Simulation summary

Task: estimate the PET-OMat-S+D3(BJ) (machine-learned potential) result for InN$_3$Sc$_2$ [No. 139] (at 5 GPa).
Answer: volume 11 Å^3/atom